Calculated properties

At the HSE06 level, S on O's site next to S on O's site in monoclinic HfO2 (space group P21/c) (charge -1, spin 1/2, on the O site with 3 Hf at a mean 2.08 Å and the O site with 3 Hf at a mean 2.08 Å, about C1 symmetry) shows a total net spin on hafnium atoms of 0.64 electrons, a total net spin on oxygen atoms of 0.34 electrons and a total net spin on sulfur atoms of 0.02 electrons.